First-principles data

low-density non-crystalline InGaZnO4 (mass density 5.53 g/cm³), O vacancy (charge +1; the missing O was bonded to 4 In; nearest metals In at 2.2 Å, In at 2.3 Å, In at 2.5 Å, In at 2.5 Å and Ga at 3.5 Å) by DFT-r2SCAN (remark: not checked against measurements; a learned potential made the glass; this form is never the stable one in HSE06) => rms width of the whole ESR spectrum from In, Ga and H hyperfine coupling 244.4 mT, square root of the second central moment of the full EPR spectrum due to In, Ga and H hyperfine interactions without the nucleus contributing most 156.6 mT, participation ratio (PR) of the spin density as a fraction of a roughly 170-atom cell 0.067